Computed values

r2SCAN+rVV10 run on C3S2 [Cmce, orthorhombic], (100)-oriented surface finished: surface energy = 0.11 J/m2
r2SCAN+rVV10 run on Cu2Hg2CdBe3Al2Te10 [C2, monoclinic], (11-1)-oriented surface finished: surface energy = 0.52 J/m2
r2SCAN run on MgNb2Se4 [Pbcn, orthorhombic], (201)-oriented surface finished: surface energy = 0.78 J/m2
r2SCAN+rVV10 run on B2SO6 [P21/c, monoclinic], (021)-oriented surface finished: surface energy = 0.36 J/m2
r2SCAN run on CaNiGa3 [I4mm, tetragonal], (101)-oriented surface, NSP calculation finished: surface energy = 1.15 J/m2
r2SCAN+rVV10 run on YI2 [P-3m1, trigonal], (0001)-oriented surface finished: surface energy = 0.12 J/m2
r2SCAN run on Y2WC2 [C2/c, monoclinic], (11-1)-oriented surface finished: surface energy = 1.67 J/m2
r2SCAN run on Tb2Ge2O7 [P41212, tetragonal], (001)-oriented surface finished: surface energy = 1.17 J/m2